Computed values

DD-PBE0 on HSE06 geometries gives an In–N defect pair (In_Hf–N_O) in m-HfO2 (charge +1, spin 1/2, on the O site with 3 Hf at a mean 2.08 Å, about C1 symmetry, nucleus: Hf with 7 O at 2.03 to 2.24 Å, 3.08 Å from the atom with the most spin) (remark: the isotropic part lacks core polarization) an A_iso(¹⁷⁷Hf) of 25.7 MHz and a dipolar ¹⁷⁷Hf hyperfine coupling constant T (A∥ = a_iso + 2T) of 2.66 MHz.
HSE06 gives a N–N defect pair (N_O–N_O) in hafnon (HfSiO4) (charge -1, spin 1/2, about C1 symmetry, nucleus: Hf with 7 O at 2.10 to 2.34 Å and 1 N at 2.19 Å, 4.74 Å from the atom with the most spin) (remark: this charge is never the stable one; the isotropic part lacks core polarization) an A_iso(¹⁷⁷Hf) of 17.0 MHz and a dipolar ¹⁷⁷Hf hyperfine coupling constant T (A∥ = a_iso + 2T) of 1.91 MHz.
r2SCAN on HSE06 geometries predicts that a La–W defect pair (La_Hf–W_Hf) in HfZrO4 [Pc] (polar orthorhombic phase, Hf and Zr in alternate (001) planes, charge -2, spin 3/2, about C1 symmetry, nucleus: Hf with 7 O at 2.03 to 2.28 Å, 3.78 Å from the atom with the most spin) (remark: hardly checked against measurements for such a metal; the isotropic part lacks core polarization) has an A_iso(¹⁷⁷Hf) of 1.60 MHz and a dipolar ¹⁷⁷Hf hyperfine coupling constant T (A∥ = a_iso + 2T) of -0.13 MHz.